| crystal | space group | system | functional | calculated band gap [eV] |
|---|---|---|---|---|
| Co2AlInO8 | P-1 | non-spin-polarized | OFR2 | 0.0 |